DFT results

clean (110) surface of InP, etch step *PH2 + *PH → *P + PH3(g) (PH3 forming from PH2 and a neighbouring PH; once the site has reacted with 3 HCl), surface area of 1.47 nm² per cell by rev-vdW-DF2//r2SCAN+rVV10 (remark: not checked against measurements; a higher saddle may lie on the way; the initial surface may have a lower form; the reference surface relaxed to a lower form; the saddle covers only a later part of the step) -> activation barrier (from the start of the path) 0.50 eV
w-aluminium nitride, cobalt atom occupying an aluminum lattice site (Co_Al), charge -1, spin 3/2, about C3v symmetry, nucleus: N with 3 Al at 1.84 Å and 1 Co at 2.03 Å, 2.03 Å from the atom with the most spin by HSE06 -> isotropic ¹⁴N hyperfine coupling a 3.66 MHz, axial ¹⁴N hyperfine coupling b (A∥ = a + 2b) 0.77 MHz, quadrupole coupling eQVzz/h of ¹⁴N 0.26 MHz, field-gradient asymmetry η 0.00, net spin on the atom (in its Voronoi cell) 0.056 electrons, net s spin on the atom (in its PAW sphere) 0.004 electrons